Simulation summary

monoclinic BiSbTe<sub>3</sub> (space group P2/m, no. 10), Au<sub>Bi</sub> defect, an ordered alloy by r2SCAN+rVV10 with HSE06 band edges (remark: a further charge may be stable; this method missed its lab check) → maximum stable charge state, q<sub>max</sub> -1 e, lowest thermodynamically stable charge state -2 e